DFT results

With DFT-HSE06, we obtain for a slab model of the (001) surface of MgScNi intermetallic (slab thickness of about 8 Å, surface indexed in the ordered cell) a density of states within about 0.2 eV of the Fermi level of 0.690 states/eV per atom.
With DFT-HSE06, we obtain for the (110) surface of ScZrIrAg (space group F-43m) (7.0 Å film) a density of states within about 0.2 eV of the Fermi level of 0.576 states/eV per atom.
With DFT-HSE06, we obtain for a (100) film of MnAu3 (about 8 Å thick) (remark: doubtful) a density of states within about 0.2 eV of the Fermi level of 0.348 states/eV per atom.
Calculations on MgYPd2 intermetallic (space group P4/mmm, No. 123) with r²SCAN+D3(BJ) yield a density of states within about 0.2 eV of the Fermi level of 0.366 states/eV per atom and a mean Fermi velocity of 7.244 10⁵ m/s.
With TM, we obtain for the (100) facet of magnesium iridium germanide MgIrGe (space group P4/nmm, No. 129) (8.2 Å thick layer) a density of states within about 0.2 eV of the Fermi level of 0.436 states/eV per atom.
With DFT-PBEsol, we obtain for a (110) film of PtZnIn (about 11 Å thick, with Al for the outermost In) a density of states within about 0.2 eV of the Fermi level of 0.461 states/eV per atom.
With r²SCAN+D3(BJ), we obtain for the (11-20) facet of AgIn3 intermetallic (space group P-6m2, No. 187) (9.7 Å thick layer) (remark: doubtful) a density of states within about 0.2 eV of the Fermi level of 0.288 states/eV per atom.
Calculations on the (001) facet of terbium scandium germanide TbScGe (space group I4/mmm, No. 139) (7.7 Å thick layer) with DFT-PBEsol (remark: doubtful) yield a density of states within about 0.2 eV of the Fermi level of 3.162 states/eV per atom and a spin polarisation near the Fermi level of -66.78 %.
With HSE12s, we obtain for the (110) facet of RuNi4Al5 intermetallic (space group C2/m, No. 12) (7.7 Å thick layer) a density of states within about 0.2 eV of the Fermi level of 0.354 states/eV per atom.
Calculations on the (110) facet of Mg2La3In intermetallic (space group P4/mmm, No. 123) (8.3 Å thick layer) with DFT-PBEsol yield a density of states within about 0.2 eV of the Fermi level of 1.248 states/eV per atom.
With r²SCAN+rVV10, we obtain for the (11-20) facet of Ta2Nb2CN (space group P3m1, No. 156) (9.3 Å thick layer) a density of states within about 0.2 eV of the Fermi level of 0.610 states/eV per atom.
With r²SCAN+rVV10, we obtain for the (110) facet of Ru3Ir2NiAl2 intermetallic (space group P4/mmm, No. 123) (5.8 Å thick layer) a density of states within about 0.2 eV of the Fermi level of 1.019 states/eV per atom.
Calculations on the (010) facet of RuCo5Al6 intermetallic (space group Cmmm, No. 65) (12.1 Å thick layer) with DFT-r2SCAN yield a density of states within about 0.2 eV of the Fermi level of 0.475 states/eV per atom.
With DFT-r2SCAN, we obtain for the (101) surface of MgTi2Ga2 (space group P4/mbm) (9.2 Å film) a density of states within about 0.2 eV of the Fermi level of 0.710 states/eV per atom.
With v2-sregTM, we obtain for a (100) film of Ta3V2C5 (about 9 Å thick ({211} on the underlying cubic axes)) a density of states within about 0.2 eV of the Fermi level of 0.352 states/eV per atom.
Calculations on the (101) facet of MgSc5Ni4 intermetallic (space group P4/mmm, No. 123) (12.4 Å thick layer) with BEEF-vdW yield a density of states within about 0.2 eV of the Fermi level of 0.843 states/eV per atom.
With DFT-PBEsol, we obtain for the (100) facet of manganese gallium germanide MnGaGe (space group I4/mmm, No. 139) (7.8 Å thick layer) a density of states within about 0.2 eV of the Fermi level of 0.538 states/eV per atom and a largest spin moment on one atom of 2.746 μB.
With DFT-HSE06, we obtain for the (001) facet of palladium arsenide Pd4As (space group P-42_1c, No. 114) (8.5 Å thick layer) a density of states within about 0.2 eV of the Fermi level of 0.398 states/eV per atom.
With DFT-PBEsol, we obtain for the (010) surface of Pd3Sb2 (space group Ibam) (5.4 Å film) (remark: doubtful) a density of states within about 0.2 eV of the Fermi level of 0.750 states/eV per atom.
Calculations on the (100) surface of PtCu2Al (space group I-4m2) (3.7 Å film) with r²SCAN+SOC (remark: doubtful) yield a density of states within about 0.2 eV of the Fermi level of 0.425 states/eV per atom.
With DFT-r2SCAN, we obtain for the (11-20) facet of CaHg2 intermetallic (space group P6/mmm, No. 191) (9.8 Å thick layer) (remark: doubtful) a density of states within about 0.2 eV of the Fermi level of 0.648 states/eV per atom.
Calculations on Hf6PdGa2 intermetallic (space group P-62m, No. 189) with DFT-HSE06 yield a density of states within about 0.2 eV of the Fermi level of 0.574 states/eV per atom.
Calculations on the (001) facet of Ta2W intermetallic (space group I4/mmm, No. 139) (4.9 Å thick layer) with DFT-r2SCAN (remark: doubtful) yield a density of states within about 0.2 eV of the Fermi level of 0.650 states/eV per atom.
With DFT-PBEsol, we obtain for the (001) facet of IrAg2Zn8 intermetallic (space group Immm, No. 71) (11.3 Å thick layer) (remark: doubtful) a density of states within about 0.2 eV of the Fermi level of 0.333 states/eV per atom.